Ni2 O5 Sr2 (space group Ima2, #46) by r2SCAN -> density 5.33 g cm⁻³, decomposition energy ΔE_d (compound minus competing phases) 77 meV per atom, cohesive energy of the solid 4.95 eV per atom, DOS at E_F 0.34 per eV per atom
Ca1 Ge2 Ir3 (space group P6/mmm, #191) by r2SCAN -> volume per atom 17 Å³/atom
Be1 Cd2 Li3 P3 (space group Cc, #9) by r2SCAN -> B_0 62 GPa
As2 Li1 Y1 (space group P4/nmm, #129) by PBE -> net magnetization 0.0 Bohr magnetons per atom
sulvanite-type Cu₃NbS₄ by G0W0 with the Bethe-Salpeter equation (from r²SCAN) -> lowest G₀W₀-BSE excitation energy at Q = 0 2.39 eV, calculated exciton binding energy included in the optical gap 0.44 eV
C2 Cs1 N2 Ni1 (space group C2/m, #12) by r2SCAN (remark: the magnetic order is undecided) -> maximum atomic magnetic moment μ_max 0.88 μ_B, magnetisation μ_0M 0.09 T, lowest energy among non-FM spin configurations, referenced to FM 0.0 meV per magnetic atom
Cl6 Mn1 Ti2 (space group P3̄1m, #162) by r²SCANh -> maximum atomic magnetic moment μ_max 4.47 μ_B, magnetisation μ_0M 0.05 T, lowest energy among non-FM spin configurations, referenced to FM -25 meV per magnetic atom
Cu3 Li1 S4 Ti1 (space group Fmm2, #42) by HSE06 -> calculated smallest direct gap 2.79 eV